Gd2Ir3LaMg3 (Amm2, no. 38) was studied in r²SCAN, where its density of states at the Fermi level with spin-orbit coupling equals 0.49 per eV per atom. Cu3Pd12Sn (P4/mmm, no. 123) was studied in r²SCAN, where its density of states at the Fermi level with spin-orbit coupling equals 1.04 per eV per atom. Within r²SCAN, Al8Ga2Pt (C2/m, no. 12) is found to have a density of states at the Fermi level with spin-orbit coupling of 0.28 per eV per atom. Within r²SCAN+rVV10, Ca2NpTe6Tl3 (C2/m, no. 12) is found to have a density of states at the Fermi level with spin-orbit coupling of 0.48 per eV per atom. Ag2Br5Pt (Cmcm, no. 63) was studied in r²SCAN+rVV10, where its density of states at the Fermi level with spin-orbit coupling equals 0.06 per eV per atom. MoS2Te4W2 (P3m1, no. 156) was studied in r²SCAN+rVV10, where its density of states at the Fermi level with spin-orbit coupling equals 0.06 per eV per atom. Ba8CuPt3 (R-3m, no. 166) was studied in r²SCAN+rVV10, where its density of states at the Fermi level with spin-orbit coupling equals 0.67 per eV per atom. Hf2In3Mg (Cmmm, no. 65) was studied in r²SCAN, where its density of states at the Fermi level with spin-orbit coupling equals 0.34 per eV per atom. Au2InSb (Amm2, no. 38) was studied in r²SCAN, where its density of states at the Fermi level with spin-orbit coupling equals 0.37 per eV per atom. Ba4PuNb3O12 (Im-3m) was studied in r²SCAN, where its density of states at the Fermi level with spin-orbit coupling equals 0.29 per eV per atom. Within r²SCAN, Ba2Sn6Bi (P-3m1) is found to have a density of states at the Fermi level with spin-orbit coupling of 0.49 per eV per atom. Within r²SCAN, MgNi4Sb (F-43m, no. 216) is found to have a density of states at the Fermi level with spin-orbit coupling of 0.83 per eV per atom. Within r²SCAN, Ga2GeTa5 (I4/mcm, no. 140) is found to have a density of states at the Fermi level with spin-orbit coupling of 0.44 per eV per atom. Within r²SCAN+rVV10, Bi2NOSr6 (Fm-3m, no. 225) is found to have a density of states at the Fermi level with spin-orbit coupling of 0.23 per eV per atom. As4HfNi2Pd2TiZr (Pm, no. 6) was studied in r²SCAN, where its density of states at the Fermi level with spin-orbit coupling equals 0.15 per eV per atom. Within r²SCAN+rVV10, SnTa3Te6 (P6_3/mcm, no. 193) is found to have a density of states at the Fermi level with spin-orbit coupling of 0.38 per eV per atom. La4P3Sb (Pmmm, no. 47) was studied in r²SCAN+rVV10, where its density of states at the Fermi level with spin-orbit coupling equals 0.04 per eV per atom. La4InSb2 (I-42d) was studied in r²SCAN+rVV10, where its density of states at the Fermi level with spin-orbit coupling equals 0.84 per eV per atom. Ca5PdPt2 (I4/mcm, no. 140) was studied in r²SCAN, where its density of states at the Fermi level with spin-orbit coupling equals 0.40 per eV per atom. CoPt2 (Cm, no. 8) was studied in r²SCAN, where its density of states at the Fermi level with spin-orbit coupling equals 0.79 per eV per atom and its atomization energy per atom with SOC equals 5.01 eV per atom. Within r²SCAN+rVV10, Bi2HgSn (I-42d, no. 122) is found to have a density of states at the Fermi level with spin-orbit coupling of 0.18 per eV per atom. Within r²SCAN, Hf2Co3Ni (R-3m) is found to have a density of states at the Fermi level with spin-orbit coupling of 0.69 per eV per atom and an atomization energy per atom with SOC of 5.40 eV per atom. ReSiTa (Ima2, no. 46) was studied in r²SCAN, where its density of states at the Fermi level with spin-orbit coupling equals 0.33 per eV per atom. Within r²SCAN, CaCoGa4Ir2 (R-3m, no. 166) is found to have a density of states at the Fermi level with spin-orbit coupling of 0.34 per eV per atom. Within r²SCAN, BRuTa (Pbam, no. 55) is found to have a density of states at the Fermi level with spin-orbit coupling of 0.51 per eV per atom and an atomization energy per atom with SOC of 7.29 eV per atom. AuPt2Sr2 (C2/c, no. 15) was studied in r²SCAN, where its density of states at the Fermi level with spin-orbit coupling equals 0.30 per eV per atom. Within r²SCAN+rVV10, CsAgAmTe3 (Cmcm) is found to have a density of states at the Fermi level with spin-orbit coupling of 0.55 per eV per atom. Within r²SCAN, HfMn2W (P4/mmm, no. 123) is found to have a density of states at the Fermi level with spin-orbit coupling of 0.20 per eV per atom and an atomization energy per atom with SOC of 4.97 eV per atom. Within r²SCAN, SrAuZnGa2 (I-4m2) is found to have a density of states at the Fermi level with spin-orbit coupling of 0.41 per eV per atom. Within r²SCAN, NiSc6Sn2 (P-62m, no. 189) is found to have a density of states at the Fermi level with spin-orbit coupling of 0.66 per eV per atom. Within r²SCAN+rVV10, Ca2IrSr3 (C2/c, no. 15) is found to have a density of states at the Fermi level with spin-orbit coupling of 0.66 per eV per atom. GaHf4Ni (P4/mcc, no. 124) was studied in r²SCAN, where its density of states at the Fermi level with spin-orbit coupling equals 1.00 per eV per atom.